Task: estimate the r2SCAN meta-GGA result for trigonal Pt2Cu (#164) (lattice parameters set to Al2Cu values).
Answer: calculated bandgap 0.00 eV

Task: estimate the HSE06@PBE result for cubic K2AgBiCl6 (#225).
Answer: calculated bandgap 2.80 eV

Task: estimate the r2SCAN meta-GGA result for trigonal InAuCuSb (#156).
Answer: density of states within about 0.2 eV of the Fermi energy 0.297 states/eV per atom and Fermi-surface average of vF 10.12 10⁵ m/s

Task: estimate the GGA-PBE result for cubic LaZn (#221) (-0.5% (110) biaxial strain).
Answer: density of states within about 0.2 eV of the Fermi energy 0.994 states/eV per atom and Fermi-surface average of vF 4.452 10⁵ m/s